{"compound": "interstitial O in amorphous InGaZnO4", "system": "at a site where it rests at charge 0 as a peroxide ion, with O bonded to Ga at 1.86 Å, and O bonded to Zn at 2.01 Å, In at 2.15 Å, Fermi level at the conduction band minimum, against ½O2", "method": "DD-PBE0", "remark": "a learned potential made the glass; not checked against measurements, and a related check on crystals missed; a single hole may be bound too weakly; one site in one model", "charged-state formation energy (q = -1) [eV]": -0.12}